1. titanium monosilicide (Cmmm, no. 65), substitutional Ni on the Si site, 1 in 16: PBEsol substitution energy -0.13 eV
2. zinc-blende cadmium sulfide (F-43m, no. 216), substitutional Br on the S site, 1 in 16: MACE-MPA-0 (machine-learned potential) substitution energy 0.00 eV
3. cubic perovskite calcium stannate (Pm-3m, no. 221), substitutional K on the Ca site, 1 in 8: SevenNet-l3i5 (machine-learned potential) substitution energy 2.72 eV
4. Hf4C3N (R-3m), B substituting for C (site 2 of 2), 1 in 12: PET-OMat-S (machine-learned potential) substitution energy 1.28 eV